Calculated properties

When the neutral V_S defect (site 3 of 8) in ordered Cd0.375Hg0.5Zn0.125S (Pm) (32-site supercell) is calculated with r2SCAN, the theoretical widest gap near the Fermi level is 1.117 eV and the theoretical gap between filled and empty levels is 1.117 eV.
We ran PBEsol+D3(BJ) on the Zn_Ga defect in GaB4As5 (Cm) (on 1 of 5 sublattice sites) (remark: doubtful: the moment doesn't fit the electron count, so bands are partly filled on this k-mesh) and found that its net spin moment of the cell is 0.578 μB and its largest spin moment on one atom is 0.059 μB.
When a FePt2(101) slab (I4/mmm) (13.2 Å thin film) is calculated with PBEsol, the work function is 5.03 eV.
We ran SG4 on HfTa4C3N (Cm) and found that its density of states within about 0.4 eV of the Fermi level is 0.399 states/eV per atom and its energy of mixing from HfTa4N4 and HfTa4C4 in the I4/m structure is -2.106 meV/atom.
We ran r2SCAN on a (100) slab of Pt4In (≈9-Å-thick layer, film plane {310} in the underlying cubic frame, outermost Pt exchanged for Pd) and found that its density of states within about 0.2 eV of the Fermi level is 0.752 states/eV per atom.
When a two-dimensional (2D) nanosheet of CrPd2O6 is calculated with HSE06, the ionization potential is 8.98 eV.
When the neutral V_Sr defect in SrCa2YPt (P4/mmm) (relative to the pure elements, supercell of 30 atoms) is calculated with r2SCAN, the defect formation energy is 0.99 eV.
When the neutral Ta_Al defect (next to 8 Al, 3 Mo and 1 Ta) in TaNbMoAl9 (Cm) (36-site supercell) is calculated with MS-B86bl, the density of states within about 0.4 eV of the Fermi level is 0.335 states/eV per atom, the net spin moment of the cell is 0.002 μB and the largest spin moment on one atom is 0.000 μB.